Computed values

ZrIr7 (Fm-3m), neutral H interstitial, 32-atom cell / mBEEF / mean density of states in a window of roughly ±0.4 eV centred on E_F: 0.694 states/eV per atom
La6PdIn2 intermetallic (P-62m, no. 189) / PBEsol / mean density of states in a window of roughly ±0.4 eV centred on E_F: 1.228 states/eV per atom
Cu4Ir3CoHf4Sc4 (P-43m, no. 215) / PBEsol / mean density of states in a window of roughly ±0.4 eV centred on E_F: 0.706 states/eV per atom / alloy formation enthalpy from the F-43m parent compounds ScHfIrCu and ScHfCoCu: 1.105 meV per atom
magnesium oxide (MgO2) (Pa-3, no. 205), lutetium-for-magnesium substitution, 1 of 16 replaced / mBJ / total magnetization of the cell: 1 Bohr magnetons / maximum local spin moment: 0.102 Bohr magnetons